* hexagonal Zn₂Zr₃O₈ [P6₃mc], (101̄0) surface: r2SCAN surface energy 1.2 J m-2
* tetragonal LiCu₃ [I4/mmm]: PBEsol formation energy per atom 0.0 eV atom⁻¹